Calculated properties

According to DFT-PBEsol, Mn2FePtNi4Pd4 (P1) has a density of states within about 0.4 eV of the Fermi level of 0.836 states/eV per atom, a spin polarisation near the Fermi level of -13.65 % and a largest spin moment on one atom of 3.628 μB.
At the rev-vdW-DF2 level, NbMoW4CN5 (Pm) shows a density of states within about 0.4 eV of the Fermi level of 0.434 states/eV per atom.
According to AM05, Hf6NO (P3) has a density of states within about 0.4 eV of the Fermi level of 0.555 states/eV per atom.
According to r2SCAN+rVV10, Cr4MgGa (P4/nmm) (remark: not the ground state; doubtful: the cells may be in different spin or electronic states, so their differences needn't come from the stated change) has a density of states within about 0.4 eV of the Fermi level of 0.435 states/eV per atom.
According to DFT-r2SCAN, Ru2TaVO8 (Imm2) (-1.2% biaxial strain in the (010) plane) has a density of states within about 0.4 eV of the Fermi level of 0.418 states/eV per atom, an energy relative to the unstrained cell of 5.821 meV/atom and a mean in-plane stress, positive in tension of -7.669 GPa.
According to DFT-PBEsol, IrPd2 (Pnma) (fixed CoPd2 cell) has a density of states within about 0.4 eV of the Fermi level of 1.329 states/eV per atom.
According to DFT-r2SCAN, Nb3Co8Zn (P3m1) has a density of states within about 0.4 eV of the Fermi level of 1.105 states/eV per atom, a spin polarisation near the Fermi level of -21.37 % and a largest spin moment on one atom of 1.543 μB.
According to DFT-PBEsol, ZrPt2Ge3 (I4/mmm) has a density of states within about 0.4 eV of the Fermi level of 0.388 states/eV per atom.
At the DFT-PBEsol level, Co2NiIn3 (I4/mmm) (I4/mmm chemical order, 67% hetero-pairs) shows a density of states within about 0.4 eV of the Fermi level of 0.721 states/eV per atom, a spin polarisation near the Fermi level of -16.54 %, a largest spin moment on one atom of 0.663 μB and an energy relative to the P4/mmm order of 6.432 meV/atom.
At the DFT-PBEsol level, Cr3Rh13 (Amm2) (at 4 GPa) shows a density of states within about 0.4 eV of the Fermi level of 1.156 states/eV per atom and a spin polarisation near the Fermi level of 7.41 %.
According to TPSS, Ti2CN (P-3m1) (P-3m1 chemical order, 33% hetero-pairs) has a density of states within about 0.4 eV of the Fermi level of 0.321 states/eV per atom.
At the DFT-r2SCAN level, V2Co4PtGeSi4 (I4mm) (2.5 GPa) shows a density of states within about 0.4 eV of the Fermi level of 0.403 states/eV per atom, a spin polarisation near the Fermi level of 24.75 % and a largest spin moment on one atom of 0.735 μB.